Computed values

LaAgO [P4/nmm, No. 129] by MACE-MPA-0 (machine-learned potential) => bulk modulus B$_{0}$ 53 GPa
SrPb$_{3}$ [Pm$\bar{3}$m, No. 221] by DFT-PBEsol => bulk modulus B$_{0}$ 42 GPa
Rb2MgFeH6 [P-3m1] by AM05 => bulk modulus B$_{0}$ 22 GPa
Y$_{4}$RhAl [F$\bar{4}$3m, No. 216] by DFT-PBEsol => bulk modulus B$_{0}$ 68 GPa
Ba$_{4}$SrMg$_{3}$Si$_{4}$ [Pm, No. 6] by DFT-PBEsol => bulk modulus B$_{0}$ 36 GPa
TaMo$_{3}$Rh$_{2}$Co$_{2}$ [Fmm2, No. 42] by DFT-PBEsol => bulk modulus B$_{0}$ 277 GPa
PbN3Br [Pnma] by PET-MAD-S 1.6 (machine-learned potential) => bulk modulus B$_{0}$ 30 GPa
BaAg$_{2}$VSe$_{3}$S [P1, No. 1] by SevenNet-l3i5 (machine-learned potential) (remark: doubtful: it relaxed to a cell whose proportions differ from the given one's by over 8%) => bulk modulus B$_{0}$ 25 GPa
Mg8Ru3RhIr2Au2 [Pm] by PET-OMAD-S (machine-learned potential) => bulk modulus B$_{0}$ 125 GPa
GaB4P4Sb [I-4] by PET-OMAD-S (machine-learned potential) => bulk modulus B$_{0}$ 131 GPa
TaAu$_{4}$ [I4/m, No. 87] by MACE-MPA-0 (machine-learned potential) => bulk modulus B$_{0}$ 172 GPa
L12 CrNi$_{3}$ by PET-OMat-S (machine-learned potential) => bulk modulus B$_{0}$ 180 GPa
Ba$_{2}$DySbS$_{6}$ [Fm$\bar{3}$m, No. 225] by MACE-MPA-0 (machine-learned potential) => bulk modulus B$_{0}$ 65 GPa
K$_{2}$Cd$_{2}$SSe$_{2}$ [C2/m, No. 12] by DFT-r2SCAN => bulk modulus B$_{0}$ 22 GPa
Y$_{3}$Fe$_{4}$Ga$_{4}$ [I$\bar{4}$3m, No. 217] by PET-OMat-S (machine-learned potential) => bulk modulus B$_{0}$ 79 GPa
ScZrRuIr [Imm2, No. 44] by PET-OMat-S (machine-learned potential) => bulk modulus B$_{0}$ 169 GPa